First-principles data

Q: What does DFT (LDA) give for HfPd3 [R-3m]?
A: The density of states within about 0.4 eV of the Fermi energy is 0.211 states/eV per atom.

Q: What does DFT-HSE06 give for the Va_Ti× defect in AlRu4Nb2Ti [#166] (32-atom cell, chemical potentials of the pure elements) (remark: doubtful: it includes the strain energy of another functional's geometry)?
A: The formation enthalpy is 2.44 eV.

Task: estimate the DFT-HSE06 result for Mn2TaSi [#225].
Answer: calculated bandgap energy 0.00 eV

Q: What does DFT-r2SCAN give for Pd3Co5 [#38]?
A: The net magnetization is 1.36 μB per atom.

Q: What does rVV10 give for the Va_Ta× defect (14-fold site) in Cr3Ta4 [#191] (28-atom supercell)?
A: The density of states within about 0.4 eV of the Fermi energy is 0.897 states/eV per atom.

Task: estimate the DFT-HSE06 result for CuPd15Ag20 [Cm].
Answer: density of states within about 0.4 eV of the Fermi energy 0.226 states/eV per atom

Q: What does DFT (LDA) give for the Pb_Bi defect in BiTl2ScS4 [#10] (site fraction 1/4) (remark: doubtful: it includes the strain energy of another functional's geometry)?
A: The substitution energy is 0.23 eV.

Q: What does SCAN+rVV10 give for the Lu_Bi defect (3-fold site) in pilsenite (Bi4Te3) (site fraction 1/16) (remark: doubtful: it includes the strain energy of another functional's geometry)?
A: The substitution energy is -0.87 eV.

Task: estimate the DFT-PBEsol result for the Ge_Si defect (site 5 of 5) in NiCo2HfSi5 [#156] (site fraction 1/20).
Answer: substitution energy 0.53 eV

Q: What does DFT (LDA) give for the Zn_Sn defect (site 1 of 2) in Sn3FeMn2 [#65] (site fraction 1/18)?
A: The density of states within about 0.4 eV of the Fermi energy is 0.687 states/eV per atom, the DOS spin polarization near EF is -31.80 %, the net spin magnetic moment per cell is 38.47 Bohr magnetons and the largest local magnetic moment (spin contribution) is 2.537 Bohr magnetons.

Task: estimate the r²SCAN+rVV10 result for the Lu_W defect in huanzalaite (WMgO4) (site fraction 1/8).
Answer: net spin magnetic moment per cell 3 Bohr magnetons and largest local magnetic moment (spin contribution) 0.750 Bohr magnetons

Task: estimate the DFT-r2SCAN result for Ag2BaTe2 [#62] (remark: doubtful: it includes the strain energy of another functional's geometry).
Answer: heat of formation -0.92 eV atom⁻¹

Task: estimate the PET-OMAD-S (machine-learned potential) result for Zr4HfCN4 [#44].
Answer: cell volume per atom 11.9 Å³ per atom

Q: What does DFT-HSE06 give for Ga2Ba2O5 [#12]?
A: The cell volume per atom is 15.0 Å³ per atom.

Task: estimate the DFT-r2SCAN result for the Va_As× defect in AuSrAs [#194] (24-atom supercell).
Answer: average displacement of first-nearest-neighbor atoms away from the defect site 0.006 Å and maximum host-atom displacement 0.027 Å

Q: What does WC give for KGaTe2 [I-42d] (remark: doubtful: it includes the strain energy of another functional's geometry)?
A: The heat of formation is -0.63 eV atom⁻¹.

Q: What does DFT-HSE06 give for ordered ZnS0.5Se0.5 [#8]?
A: The cell length a is 6.809 Å, the unit-cell parameter b is 3.931 Å and the cell length c is 19.44 Å.

Q: What does DFT-PBEsol give for Al5NP3As [Imm2]?
A: The longitudinal wave speed cL in a polycrystal is 7.464 km s⁻¹, the S-wave velocity of the polycrystalline material is 4.116 km s⁻¹ and the Debye temperature (elastic) is 518.2 K.

Q: What does rMS-RPBEl give for a (10-10)-oriented Mo2HfN3 surface [#182] (13.0 Å thick) (remark: doubtful: the differences between the cells may be largely numerical noise or rounding)?
A: The work function φ is 3.16 eV.

Task: estimate the PET-MAD-S 1.6+D3(BJ) (machine-learned potential) result for BiLuO3 [#161].
Answer: cell volume per atom 14.7 Å³ per atom

Q: What does DFT-r2SCAN give for the Sr_i× defect in AuSr6N [#12] (32-atom supercell)?
A: The maximum host-atom displacement is 3.552 Å.

Task: estimate the SOGGA result for a neutral Rh vacancy in TaRh2Ga [P4/mmm] (32-atom cell).
Answer: density of states within about 0.4 eV of the Fermi energy 0.512 states/eV per atom

Task: estimate the HSEsol result for the As_Sb× defect (site 3 of 5) in ordered In0.25Al0.75As0.375Sb0.625 [#160] (48-atom supercell).
Answer: calculated largest energy gap near the Fermi level 0.379 eV and calculated energy gap between occupied and unoccupied states 0.379 eV

Task: estimate the rVV10 result for a neutral Br vacancy (next to 1 Cu) in CuZrBr6 [C2] (32-atom cell, from the pure elements).
Answer: formation enthalpy 1.15 eV

Q: What does DFT-HSE06 give for BaSrBi2O6 [Cm] (remark: doubtful: the cell and its end members may not have kept one structure)?
A: The mixing energy relative to BaBiO3 and SrBiO3 in the C2/m structure is 4.855 meV/atom.

Task: estimate the DFT-HSE06 result for the Se_S× defect (site 3 of 9) in a sheet of Sn4HfS9Se (30-atom supercell).
Answer: E_vac − E_VBM 6.79 eV

Q: What does rev-vdW-DF2 give for a (111)-oriented Tl2PdCl6 surface [#225] (11.2 Å thick)?
A: The E_vac − E_CBM is 5.80 eV.

Task: estimate the WC result for InZnPt2Sr [#119].
Answer: density of states within about 0.4 eV of the Fermi energy 0.427 states/eV per atom

Q: What does SevenNet-l3i5 (machine-learned potential) give for a (0001)-oriented Fe6MgGe4 surface [#166] (6.5 Å thick)?
A: The surface energy σ is 1.36 J/m².

Q: What does DFT-HSE06 give for the Na_Zr defect in AlB2-type ZrB2 [#191] (x_Na = 5.56%)?
A: The density of states within about 0.4 eV of the Fermi energy is 0.087 states/eV per atom.

Q: What does DFT-HSE06 give for HfMg2O4 [#12]?
A: The calculated bandgap energy is 5.49 eV.

Q: What does GAM give for the Va_Cu× defect (site 1 of 5) in InZnCu14 [#123] (32-atom cell, chemical potentials of the pure elements) (remark: doubtful: it includes the strain energy of another functional's geometry)?
A: The formation enthalpy is 1.44 eV.